Task: estimate the r²SCAN+U result for the triclinic VSrF6 (1-10) surface (space group #2) (terminated by F over F and F).
Answer: energy of filled surface states above the top of the valence band 0.29 eV and mean of the two principal surface stresses (tension positive) 0.9 N/m

Task: estimate the r²SCAN+rVV10 result for the monoclinic C5H6O6U (011) surface (space group #14) (terminated by half a plane of O over H).
Answer: energy of filled surface states above the top of the valence band 1.25 eV and mean of the two principal surface stresses (tension positive) 0.0 N/m

Task: estimate the DFT (r2SCAN) result for the monoclinic ZrO2 (11-1) surface (terminated by O over O and O).
Answer: energy of filled surface states above the top of the valence band 0.30 eV and mean of the two principal surface stresses (tension positive) 3.1 N/m

Q: What does DFT (r2SCAN) give for the double perovskite InNaCs2F6 (111) surface (terminated by half a plane of Na over CsF3)?
A: The energy of filled surface states above the top of the valence band is 0.38 eV and the mean of the two principal surface stresses (tension positive) is -0.3 N/m.

Task: estimate the DFT (r2SCAN) result for the cubic MgBa2SeO6 (111) surface (space group #225) (terminated by half a plane of Mg over Ba).
Answer: energy of filled surface states above the top of the valence band 0.13 eV and mean of the two principal surface stresses (tension positive) -0.6 N/m

Task: estimate the r²SCAN+U result for the cubic TiNi2O4 (110) surface (space group #227) (terminated by half a plane of NiO2 over NiTiO2).
Answer: energy of filled surface states above the top of the valence band 0.66 eV, energy separation of unfilled surface states below the conduction-band bottom 0.66 eV and mean of the two principal surface stresses (tension positive) 0.9 N/m

Q: What does r²SCAN+U give for the monoclinic Ti4SrO8 (001) surface (space group #12) (terminated by half a plane of Sr over 4 O) (remark: The ionisation energy lies outside the usual range, so it may be wrong)?
A: The energy of filled surface states above the top of the valence band is 0.10 eV and the mean of the two principal surface stresses (tension positive) is -0.5 N/m.

Q: What does r²SCAN+U give for the ilmenite-type SnMnO3 (01-12) surface (space group #148) (terminated by O over O and Mn)?
A: The energy of filled surface states above the top of the valence band is 0.34 eV and the mean of the two principal surface stresses (tension positive) is 0.4 N/m.

Q: What does DFT (r2SCAN) give for the (111) surface of La2ZnO4 (space group C2/m) (ending in Zn over O)?
A: The energy of filled surface states above the top of the valence band is 0.13 eV and the mean of the two principal surface stresses (tension positive) is 1.4 N/m.

Q: What does DFT (r2SCAN) give for the quartz-type BAsO4 (10-10) surface (terminated by O over half a plane of O, B (out of BAs), As (out of BAs), half a plane of O, O and O)?
A: The energy of filled surface states above the top of the valence band is 1.18 eV and the mean of the two principal surface stresses (tension positive) is -0.4 N/m.

Task: estimate the DFT (r2SCAN) result for the (010) surface of RhSbP (space group P21/c) (ending in SbP over Rh).
Answer: energy of filled surface states above the top of the valence band 0.27 eV, energy separation of unfilled surface states below the conduction-band bottom 0.11 eV and mean of the two principal surface stresses (tension positive) 0.2 N/m

Q: What does r²SCAN+rVV10 give for the (010) surface of Ba2GeS4 (space group Pnma) (ending in S over Ba2GeS2)?
A: The energy of filled surface states above the top of the valence band is 0.16 eV and the mean of the two principal surface stresses (tension positive) is 0.0 N/m.